Computed values

We ran DFT (PBEsol) on TiNbO4 (I-4m2) (+3% uniaxial strain along [001]) and found that its average lateral strain is -0.840 %.